* Ti8Al4CN3 [P2/m, monoclinic], biaxial ε_∥ = +2%, (001) plane: PET-OMAD-S (machine-learned potential) energy difference ΔE with respect to the unstrained lattice 9.425 meV/atom, avg. in-plane stress (+ = tension) 5.669 GPa
* TaW2Mo [P2/m], +2.25% biaxial strain in the (001) plane, other dimensions held: EAM (force field) energy difference ΔE with respect to the unstrained lattice 29.84 meV/atom, avg. in-plane stress (+ = tension) 12.41 GPa